Formula	Space group	Method	Remark	Mixing enthalpy with respect to P3m1 AlSiCN and P3m1 InSiCN [meV atom⁻¹]
Al2InSi3C3N3	P31m	r2SCAN+D3(BJ)	doubtful: it includes the strain energy of another functional's geometry	-14.89